Task: estimate the PBEsol ΔSCF on r²SCAN+rVV10 geometries result for an O atom (bonded to C, and to Ta of the surface) of intact adsorbed acetic acid on Ta2O5 (amorphous, 4.7 surface OH per nm²) (coverage 0.79 per nm²) (remark: not checked against measurements; one small patch, and a learned potential made the glass; the surface is metastable, as it has a lower form; at best metastable, as a reacted form is lower).
Answer: O 1s XPS chemical shift referenced to the O atom bonded to C in the free AcOH molecule -0.87 eV

Q: What does HSE06 hybrid DFT give for Nb replacing Hf neighboring a vacancy on the O sublattice in monoclinic hafnium(IV) oxide (P21/c) (in its lowest form at each charge) (remark: not checked against measurements)?
A: The defect relaxation volume for q = 0 is -2.9 Å³.

Task: estimate the harmonic transition-state theory on optB88-vdW//rev-vdW-DF2 result for the reaction SiHCl3* → SiHCl2* + Cl* on Si-terminated NbSi2(10-12) precovered with 5.2 I per nm² (1.53 nm² cell) (remark: the same calculation in rev-vdW-DF2 missed its lab check on clean surfaces' barriers; the surface itself rearranges).
Answer: log10 of the forward rate coefficient in s⁻¹ at 200 °C -6.1, log10 of the forward rate coefficient in s⁻¹ at 300 °C -3.0 and log10 of the forward rate coefficient in s⁻¹ at 400 °C -0.8

Q: What does HSE06 hybrid DFT give for W on Al's site in InAl3P4 (P-43m) (an ordered alloy)?
A: The minimum stable charge q_min is -1 e.